crystal & space group & system & theory & result \\
\hline
ZnAlCrO$_4$ & P4$_1$22 & - & r2SCAN+U & ρ$_{calc}$ 5.01 g/cm3; decomposition energy (negative if stable) -1 meV/atom \\
Nb$_2$Mo & I4/mmm & - & r2SCAN+rVV10 & heat of formation -0.10 eV atom⁻¹ \\
Hf2CuGa3 & Cm & (001) surface & DFT (r2SCAN) & γ$_{surf}$ 1.66 J m⁻² \\
Cs$_2$P$_2$S$_6$ & Immm & - & perturbation theory (r2SCAN) & ε$_∞$ used in AMSET 3.6 \\
β-TiCu$_3$ & - & (012) surface & DFT (r2SCAN) & γ$_{surf}$ 2.07 J m⁻² \\
ZrSb & Cmcm & - & DFT (r2SCAN) & G-modulus 60 GPa; elastic modulus (E) 149 GPa \\
LiBa2Ag3Bi4 & P-4m2 & - & DFT-PBEsol & net spin moment 0.00 μB per atom \\
RbScTe4 & P4/nbm & - & r2SCANh & heat of formation -0.99 eV atom⁻¹ \\
A-site-ordered perovskite LaCu$_3$Fe$_4$O$_{12}$ & - & - & DFT (r2SCAN) & calculated band gap E$_g$ 0.00 eV \\
KCuO & I4/mmm & - & DFT (r2SCAN) & high-frequency dielectric constant 3.68; lowest optical phonon frequency ω$_{opt}$(Γ) 61 cm-1; maximum phonon frequency ω$_{max}$ at Γ (with NAC) 637 cm-1; lowest polar transverse optical phonon frequency ω$_{TO}$ 114 cm-1; static birefringence Δn(0) 0.278 \\
K$_2$PdF$_4$ & C2/m & (001) surface & r2SCAN+rVV10 & ionisation energy 5.31 eV \\
Ti10Sn3Sb3 & P-62m & - & DFT-PBEsol & atomic volume 18.4 A^3/atom \\